Computed values

Within PBEsol on HSE06 geometries, Ba_Hf in baddeleyite-type hafnium(IV) oxide (charge -1, spin 1/2, about C1 symmetry, nucleus: Ba with 8 O at 2.38 to 3.27 Å, part of the defect, 4.43 Å from the atom with the most spin) (remark: this charge is never the stable one; the isotropic part lacks core polarization) is found to have an isotropic ¹³⁷Ba hyperfine coupling a of 80.7 MHz and an axial ¹³⁷Ba hyperfine coupling b (A∥ = a + 2b) of 33.6 MHz.